{"formula": "Sc3Se2S2", "sg": "C2/m, no. 12", "xc": "DFT (r2SCAN)", "mean on-site force constant Φii of Sc [N/m]": 114, "mean on-site force constant Φii of Se [N/m]": 118, "mean on-site force constant Φii of S [N/m]": 127}
{"formula": "LaOS", "sg": "Cmce, no. 64", "xc": "DFT (r2SCAN)", "mean on-site force constant Φii of La [N/m]": 182, "mean on-site force constant Φii of O [N/m]": 125, "mean on-site force constant Φii of S [N/m]": 125}
{"formula": "Na5GdMo4O16", "sg": "I4_1/a, no. 88", "xc": "DFT (r2SCAN)", "mean on-site force constant Φii of Na [N/m]": 50, "mean on-site force constant Φii of Gd [N/m]": 202, "mean on-site force constant Φii of Mo [N/m]": 949, "mean on-site force constant Φii of O [N/m]": 253}
{"formula": "δ-AuSn", "sg": "P6_3/mmc, no. 194", "xc": "DFT (r2SCAN)", "mean on-site force constant Φii of Au [N/m]": 86, "mean on-site force constant Φii of Sn [N/m]": 76}
{"formula": "RbAl(NH2)4", "sg": "P4/n, no. 85", "xc": "r2SCAN+rVV10", "mean on-site force constant Φii of Rb [N/m]": 32, "mean on-site force constant Φii of Al [N/m]": 412, "mean on-site force constant Φii of N [N/m]": 609, "mean on-site force constant Φii of H [N/m]": 261}
{"formula": "Zr3Al", "sg": "Pm-3m, no. 221", "xc": "DFT (r2SCAN)", "mean on-site force constant Φii of Zr [N/m]": 121, "mean on-site force constant Φii of Al [N/m]": 97}
{"formula": "InGaO3", "sg": "R-3, no. 148", "xc": "DFT (r2SCAN)", "mean on-site force constant Φii of In [N/m]": 278, "mean on-site force constant Φii of Ga [N/m]": 254, "mean on-site force constant Φii of O [N/m]": 212}
{"formula": "half-Heusler lithium zinc arsenide", "xc": "DFT (r2SCAN)", "mean on-site force constant Φii of Li [N/m]": 46, "mean on-site force constant Φii of Zn [N/m]": 76, "mean on-site force constant Φii of As [N/m]": 133}